formula	space group	case	theory	result
CuKCl2	-	(11-20)-cut slab, about 10 Å thick (on the ordered crystal's own axes), with Cs for the outermost K	LDA	electron affinity (EA) 2.2 eV
Mg2B	P-3m1	Ga substituting for B, 1 in 18	v2-sregTM	average DOS within approximately ±0.4 eV of the Fermi level 0.314 states/eV per atom